Calculated properties

NiIrBaSi₂ (space group #119), iridium-site ruthenium, on 1 of 5 sublattice sites by HISS -> D(E) averaged from about 0.4 eV below to about 0.4 eV above EF 0.337 states/eV per atom
Pd₁₂Sr (space group #71) by HSE12s -> D(E) averaged from about 0.4 eV below to about 0.4 eV above EF 0.869 states/eV per atom
In₂Cu₂NiRhZr₂ (space group #115) by BEEF-vdW -> D(E) averaged from about 0.4 eV below to about 0.4 eV above EF 0.587 states/eV per atom
Si₈C₅Ge₃ (space group #8), germanium-site phosphorus (site 1 of 3), on 1 of 6 sublattice sites by LDA -> D(E) averaged from about 0.4 eV below to about 0.4 eV above EF 0.133 states/eV per atom